We ran LAK ΔSCF on r²SCAN geometries on an amorphous oxide with a metal composition of In:Ga:Zn = 5:1:3 (defect-free quenched configuration #6) (remark: such values missed their lab check; a learned potential made the glass) and found that its shift in mean XPS binding energy difference (O 1s − In 3d), referenced to crystalline In2O3 is -0.04 eV, its change in the mean core-level separation E_b(O 1s) − E_b(Ga 2p) compared with the β-Ga2O3 crystal is -0.37 eV and its shift in mean XPS binding energy difference (O 1s − Zn 2p), referenced to crystalline ZnO is -0.40 eV.
When an amorphous oxide with a metal composition of In:Ga:Zn = 2:1:3 (non-defective) is calculated with LAK ΔSCF on r²SCAN geometries (remark: such values missed their lab check; a learned potential made the glass), the change in mean BE difference (O 1s minus In 3d) relative to crystalline In2O3, upper extreme of 7 quenched samples is 0.12 eV, the 1σ spread of the change in the mean binding energy difference (O 1s − In 3d) across 7 quenched samples is 0.07 eV, the change in the mean O 1s − Zn 2p binding-energy difference relative to crystalline ZnO, mean over 7 quenched samples is -0.39 eV, the lowest shift among 7 quenched samples in the mean O 1s minus Zn 2p binding-energy difference, referenced to crystalline ZnO is -0.51 eV, the change in mean BE difference (O 1s minus Zn 2p) relative to crystalline ZnO, upper extreme of 7 quenched samples is -0.30 eV and the 1σ spread of the change in the mean binding energy difference (O 1s − Zn 2p) across 7 quenched samples is 0.08 eV.